First-principles data

| compound | symmetry | case | theory | remark | E_vac − EF [eV] |
|---|---|---|---|---|---|
| MgY2Ag | - | (110) film, about 10 Å thick, with Au for the outermost Ag | optB88-vdW | - | 3.76 |
| ScIrAl2 | - | (001)-oriented slab, about 14 Å thick (on the ordered crystal's own axes), with Tl for the outermost Al | rev-vdW-DF2 | - | 4.16 |
| orthorhombic Mg5MnPt6(001) slab | Immm | 6.2 Å film | PBEsol | - | 4.23 |
| orthorhombic HfCoSi3(100) slab | Cmmm | 7.6 Å film | r2SCAN+rVV10 | - | 4.69 |
| rhombohedral BaAuZnIn(11-20) slab | R3m | 6.8 Å film | r²SCAN | - | 2.84 |
| tetragonal Au3Ag5(100) slab | I-4m2 | 6.1 Å film | PBEsol | - | 4.64 |
| LaIr2Al2 | P4/nmm | (100) surface, 8.5 Å film | r²SCAN | - | 3.97 |
| orthorhombic Fe5Zn(010) slab | Cmmm | 17.8 Å film | MS-PBEl | - | 4.55 |
| PtIn5 | P21/m | (100) surface, 4.2 Å film | r²SCAN | - | 3.84 |
| Ti2Ge | - | (10-10)-oriented slab, about 12 Å thick, with Zr for the outermost Ti | r²SCAN | - | 3.45 |
| tetragonal GeSiC(100) slab | I41md | 10.0 Å film | r2SCAN+SOC | - | 4.70 |
| HfS2 | - | point defect Cl(S) in a sheet, 1 in 24 | r²SCAN | doubtful | 4.90 |
| orthorhombic CaAuIn(100) slab | Pnma | 10.9 Å film | v2-sregTM | - | 2.84 |
| monoclinic In3Se4(110) slab | C2/m | 11.4 Å film | SCAN+rVV10 | - | 4.62 |
| ZrTiCu | - | (110)-oriented slab, about 9 Å thick, with Au for the outermost Cu | HSE06 | doubtful | 3.95 |
| orthorhombic Co2Pd6Ni(001) slab | Fmmm | 11.4 Å film | PBEsol | - | 5.01 |
| tetragonal Ru4FeGa5(110) slab | P4/mmm | 4.2 Å film | PBEsol | - | 4.72 |
| tetragonal TiRu4Ge3(100) slab | I4/mmm | 8.5 Å film | HSE06 | - | 4.68 |
| trigonal HgBi2(10-11) slab | P-3m1 | 9.4 Å film | LDA | - | 4.20 |
| orthorhombic Ni2AgCu5(110) slab | Pmm2 | 6.2 Å film | r²SCAN | - | 4.82 |
| AcPtI | - | point defect Va(Ac)⁰ in a sheet, 24-atom cell | PBEsol | doubtful | 4.77 |
| monoclinic Pt2Se3Te | Pm | 2D form, 3 layers | r2SCAN+D3(BJ) | doubtful | 4.34 |
| orthorhombic HfCrAl4(001) slab | Pmma | 19.7 Å film | HSE06 | - | 4.13 |
| monoclinic Zr4Ta2C5(110) slab | C2/m | 9.3 Å film | HSE06 | - | 2.66 |
| monoclinic Nb4Au(001) slab | C2/m | 21.7 Å film | HSE06 | - | 3.60 |
| Pt2B | Fddd | (010) surface, 6.4 Å film | MS1 | - | 5.42 |
| hexagonal Nb2CuAl3(10-10) slab | P63/mmc | 8.8 Å film | r2SCAN+rVV10 | - | 4.28 |
| hexagonal IrCo2(11-20) slab | P-6m2 | 7.8 Å film | r²SCAN | not the ground state | 4.60 |
| HfIr8 | I4/mmm | (110) surface, 11.6 Å film | TASK | - | 4.91 |
| Mg4Y3Cu2 | - | (001)-oriented slab, about 8 Å thick (on the ordered crystal's own axes), with Sc for the outermost Y | PBEsol | - | 3.33 |
| tetragonal MgHfZrPd(110) slab | P4mm | 11.5 Å film | PBEsol | - | 3.94 |
| trigonal Mo2CoNi2Si4(11-20) slab | P-3m1 | 7.5 Å film | PBEsol | - | 4.52 |